Simulation summary

At the DFT-PBE level, a (1 0 0)-oriented SrAg$_{2}$Si$_{2}$ surface (I4/mmm, no. 139) (d$_{slab}$ = 6.6 Å) (remark: doubtful) shows a density of states within about 0.2 eV of the Fermi level of 0.373 states/eV per atom.

According to DFT-PBEsol, a (0001)-oriented hcp elemental magnesium surface (d$_{slab}$ = 10.3 Å) (remark: doubtful) has a density of states within about 0.2 eV of the Fermi level of 0.485 states/eV per atom.

According to AM05, a (1 1 0)-oriented TiGeSi surface (F222, no. 22) (d$_{slab}$ = 4.3 Å) (remark: doubtful) has a density of states within about 0.2 eV of the Fermi level of 0.471 states/eV per atom.

At the vdW-DF-C09 level, a (10$\bar{1}$0)-oriented hcp iridium surface (P6$_{3}$/mmc, no. 194) (d$_{slab}$ = 14.1 Å) shows a density of states within about 0.2 eV of the Fermi level of 1.298 states/eV per atom.